DFT results

Within r2SCAN ΔSCF on r2SCAN+rVV10 geometries, an F atom (bonded to Mo, and to Al of the surface; one of 2 alike) of intact adsorbed MoF6 on clean α-Al2O3(0001) surface (areal coverage of 0.73 per square nanometer) (remark: its lab check passed, but had no case like this; partly dissociated, with a bond stretched by over 18%; at best metastable, as a reacted form is lower; a bond of the surface opens) is found to have a core-level F 1s binding energy (from the vacuum level of the adsorbate-free surface, calibrated to one measured line) of 691.00 eV.
the gas-phase dissociation GeH3Et → GeH3 + C2H5 was studied in ωB97M-V//ωB97X-D3(BJ) (remark: not checked against measurements), where its bond dissociation energy at 0 K equals 3.14 eV.
Within r2SCAN-D4//ωB97X-D3(BJ), gaseous CF3CF2CH3 (name: 1,1,1,2,2-pentafluoropropane) is found to have an adiabatic ionization energy of 10.97 eV.
The reaction Zr(NMe2)2* + 2 F* → ZrF2(NMe2)2(g) at the added Zr atom (originally bonded to 6 F) on β-ZrF4(100) with one added ZrF4 unit (1.54 nm² cell) was studied in r2SCAN+rVV10 (remark: not checked against measurements; a state may be metastable), where its desorption energy of the etch product equals 2.59 eV.
Within HSE06 (relaxed in HSE06), amorphous In-Zn-O (In:Zn = 1:2) containing one interstitial N2 molecule (adjacent to a void, where the charge 0 state is an N2 molecule with no metal bound to either N, Fermi energy at the conduction band edge, relative to gaseous N2) (remark: a learned potential made the glass; not checked against measurements; without dispersion; one site in one model) is found to have a formation energy (charge 0) of 1.12 eV.
Within r2SCAN on HSE06 geometries, Sn on Si's site next to interstitial H in alpha-quartz SiO2 (P3221) (charge 0, spin 1/2, about C1 symmetry, nucleus: Sn with 3 O at 1.94 to 2.01 Å, part of the defect and with the most spin) is found to have a net spin on the atom (in its Voronoi cell) of 0.481 electrons.
Within hybrid DFT (HSE06), the point defect V_O in ferroelectric orthorhombic HfO2 (charge -1, spin 1/2, on the O site with 4 Hf at a mean 2.18 Å, about C1 symmetry, nucleus: O with 3 Hf at 2.02 to 2.17 Å, 5.5 Å from the atom with the most spin) (remark: the electron may be partly the host's own) is found to have an isotropic ¹⁷O hyperfine coupling a of -7.29 MHz, an axial ¹⁷O hyperfine coupling b (A∥ = a + 2b) of -0.84 MHz, a quadrupole coupling eQVzz/h of ¹⁷O of 1.72 MHz, a field-gradient asymmetry η of 0.60, a net spin on the atom (in its Voronoi cell) of 0.007 electrons and a net s spin on the atom (in its PAW sphere) of 0.001 electrons.
the fifth transition state in the aqueous cleavage of the Si-N bond of SiF3-NHSiH3 (a cluster model of silicon nitride) by water (helped by F⁻) (3 further explicit waters, etchant at 1 mol/L, associative path; at this point: Si-O forms) was studied in ωB97M-V/SMD//B3LYP-D4, where its Si-N Wiberg bond order (bond to the leaving group) equals 0.47, its intrinsic atomic orbital charge on the central Si equals 1.98 e, its intrinsic atomic orbital charge on the leaving N equals -0.95 e and its Si-O Wiberg bond order (forming bond) equals 0.07.